First-principles data

We ran LAK on Sc2SbAsO8 in P-1 and found that its energy of mixing from ScSbO4 and ScAsO4 in the P21/c structure is 7.758 meV/atom.